## tetragonal NbHfPb2O6 (#123), at 9 GPa
PW91 results
density of states at the Fermi level: 0.400 states/eV per atom

## trigonal titanium(III) chloride (#162)
vdW-DF-C09 results
density of states at the Fermi level: 0.726 states/eV per atom
spin polarisation near the Fermi level: 100 %
largest spin moment on one atom: 0.908 μB